According to r2SCAN + Kubo-Greenwood on PBEsol geometries, Ti60Al15O25 (amorphous) (rapidly cooled from the melt, vibrations excluded) (remark: this method missed its lab check on glasses; a learned potential made the glass) has a residual resistivity of 240 μΩ cm. According to DD-r2SCAN, the Al-H pair (Al_Si–H_i) in zircon (ZrSiO4) (lowest formation energy configuration for each q) (remark: the supercell may bias an open shell's anisotropy; not checked against measurements) has a slope of the formation energy with tensile biaxial strain in the (001) plane (charge +1, Fermi level at the valence band top) of -84 meV/%, a slope of the formation energy with tensile strain under uniaxial stress along [100] (charge +1, Fermi level at the valence band top, minimum over orientations) of -46 meV/% and a slope of the formation energy with tensile strain under uniaxial stress along [100] (charge +1, Fermi level at the valence band top, maximum over orientations) of -34 meV/%. At the transition-state theory on HSE06-D3(BJ)//r2SCAN+rVV10 with a CCSD(T) cluster correction level, the etch step (*O)3Si(NH2) + HCl(g) → (*O)2SiCl(NH2) + *OH (HCl breaking the Si-O back bond) on α-SiO2 (cristobalite) (101) functionalized with 4.9 NH2 groups per nm² (1.63 nm² surface cell) (remark: r2SCAN+rVV10 missed its lab check on barriers; a higher saddle may lie on the way; the surface is metastable, as it has a lower form) shows a log10 of the rate of crossing the barrier in s⁻¹ (from the gas at 1 Torr, per free site, 25 °C) of -21.4, a log10 of the rate of crossing the barrier in s⁻¹ (from the gas at 1 Torr, per free site, 250 °C) of -11.4 and a log10 of the rate of crossing the barrier in s⁻¹ (from the gas at 1 Torr, per free site, 600 °C) of -6.0. At the optB88-vdW//rev-vdW-DF2 level, the reaction Ir(hfac)(CO)2* + O* → Ir(CO)2* + CF3C(O)2CHC(CF3)O* on Ir(100) (hfac: hexafluoroacetylacetonate) (remark: this method puts whole depositions too far uphill) shows a reaction energy (each species adsorbed separately) of -0.05 eV. According to HISS, an O vacancy with 2 N in place of 2 O beside it near the interface of amorphous ZrO2 on amorphous Al2O3 (0.1 Å into the amorphous Al2O3 from interface 1) (remark: one site in one model; a metastable level in HSE06; involves a charge at which two N have bonded as N2 or its anion; a nearby site is lower; a lower state of another sort isn't counted; includes a wider rearrangement of the stack; the same calculation in HSE06 missed its lab check) has a transition level above valence band of amorphous ZrO2 (+5/+4) of 2.71 eV. At the hybrid DFT (HSE06) level, the Hf-H pair (Hf_Y–H_i) in bixbyite yttria (charge -1, spin 1/2, on the Y site with 6 O at a mean 2.28 Å, about C1 symmetry, nucleus: O with 4 Y at 2.21 to 2.30 Å, 2.25 Å from the atom with the most spin) shows an isotropic ¹⁷O hyperfine coupling a of -14.6 MHz, an axial ¹⁷O hyperfine coupling b (A∥ = a + 2b) of -3.39 MHz, a net spin on the atom (in its Voronoi cell) of 0.064 electrons, a net s spin on the atom (in its PAW sphere) of 0.002 electrons and a net p spin on the atom (in its PAW sphere) of 0.013 electrons. According to harmonic transition-state theory on r2SCAN+rVV10//rev-vdW-DF2, (CH3)2NNH2* decomposition into N(CH3)2* and NH2* on the Ru(0001) surface carrying 2.5 acac groups per nm² (1.59 nm² cell, acac: acetylacetonate) (remark: the same calculation in rev-vdW-DF2 missed its lab check on clean surfaces' barriers; any barrier to entering the layer is left out; may be too fast, as any rise to the separated fragments isn't counted) has a log10 of the reaction probability per collision from the gas (300 °C, if the layer doesn't block it) of -0.1. At the r2SCAN ΔSCF level, an O atom (neighbours Ga at 1.88 Å (which has 5 O), Zn at 1.98 Å (6 O), Ga at 1.99 Å (5 O), Zn at 2.13 Å (5 O)) in amorphous gallium zinc oxide with an atomic Ga:Zn ratio of 2:1 (sample 3, generated by quenching, no defect introduced) (remark: not checked against measurements; a learned potential made the glass) shows a core-level O 1s binding-energy shift (relative to its element's mean in the defect-free film) of -0.73 eV.